{"formula": "gas-phase dissociative ionization e⁻ + iPrNH2 → (CH3)2CNH2⁺ + H + 2 e⁻", "case": "parent molecule: isopropylamine", "xc": "CCSD(T)//ωB97X-D3(BJ)", "0 K thermochemical threshold energy [eV]": 9.14}
{"formula": "ZnO (zinc monoxide)", "case": "N dopant on an O site, overall spin moment 1 μB when the defect charge is 0, 0 μB when it is -1", "xc": "HISS + one-dimensional multiphonon theory with HSE06 coupling", "remark": "this level is far from its measurements; from an extrapolated curve; other routes probably dominate; near or past the s-wave limit, so it only shows fast capture; depends on where the coupling is taken; such values missed their lab check badly, and real capture can be far faster", "hole trapping cross-section at 300 K, direct multiphonon mechanism, trap charge -1 before capture [cm²]": 3.1e-18}
{"formula": "hydroxylated (-111) surface of monoclinic HfO2 with 2.3 terminal and 2.3 bridging OH groups per nm²", "case": "Ti atom (bonded to 4 Cl, and to O of the surface) of intact adsorbed TiCl4, surface concentration Γ = 0.76 nm⁻²", "xc": "r²SCAN ΔSCF on r²SCAN+rVV10 geometries", "remark": "not checked against measurements; a bond of the surface opens; less sure, as electrons probably drifted into a level that the hole pulls down; less sure for a transition metal in a compound", "XPS chemical shift of Ti 2p3/2 vs. Ti bonded to 4 Cl in TiCl4(g) [eV]": -1.90, "final-state contribution to the Ti 2p3/2 core-level shift relative to Ti bonded to 4 Cl in gas-phase TiCl4 [eV]": -1.48}
{"formula": "h-boron nitride", "case": "Si dopant on a N site", "xc": "DD-RSH-CAM", "remark": "this method missed its lab check on levels", "E_ZPL (electron capture, initial charge 0) [eV]": 3.03, "lattice relaxation energy for electron capture by the 0 charge state [eV]": 0.66, "average phonon energy for electron capture in charge state 0 [meV]": 101, "Huang–Rhys factor S (lower bound, electron capture, q = 0)": 6.5, "configuration-coordinate crossing-point barrier for electron capture by the 0 charge state [eV]": 2.13, "emission peak energy for radiative electron capture in charge state 0 [eV]": 2.37}
{"formula": "borosilicate glass with four B to 15 Si (modelled as Si30B8O72)", "case": "reaction Si-O + HF → Si-F + H-O of one molecule with one Si-O bond, at one 1.62 Å bond picked for a low transition state, with the attacked Si bonded to 4 O, and the leaving O to 2 Si at an angle of 130° to the bond", "xc": "r²SCAN+rVV10", "remark": "the glass is a bond-switching model; the attacked bond doesn't fully break", "change in zero-point energy from the isolated gas molecule and empty glass to the transition state [eV]": 0.00, "ZPVE contribution to the reaction energy ΔEr (w.r.t. the gas-phase reactant and guest-free glass) [eV]": 0.10}
{"formula": "V_O defect in the interface region of a-HfO2 on a-SiO2", "case": "0.3 Å into the amorphous HfO2 from interface 1, total charge +2, reaction: H in the O vacancy + H on a nearby anion → the vacancy + H2", "xc": "HSE06", "remark": "one path at one site in one model; may include a change elsewhere in the stack; not checked against measurements", "activation energy of the forward reaction [eV]": 2.03, "activation energy of the reverse reaction [eV]": 1.65, "total-energy change from initial to final state [eV]": 0.39}
{"formula": "GaSb (gallium(III) antimonide)", "case": "Ge dopant on a Ga site", "xc": "r²SCAN+rVV10 with HSE06 band edges", "remark": "an unsure finite-size correction; spin-orbit coupling matters here, and is left out; this method missed its lab check", "transition level ε(1+/0) measured from the VBM [eV]": 0.86, "transition level ε(1+/0) measured down from the CBM [eV]": 0.02}
{"formula": "CoCp2 adsorbed on bare Co(0001)", "case": "molecularly adsorbed at 1.19 per nm²", "xc": "vdW-DF2", "remark": "the same calculation in r2SCAN+rVV10 missed its lab check; partly dissociated, with a bond stretched by over 18%; at best metastable, as a reacted form is lower in r2SCAN+rVV10", "adsorption energy E_ads (negative = exothermic) [eV]": -0.47}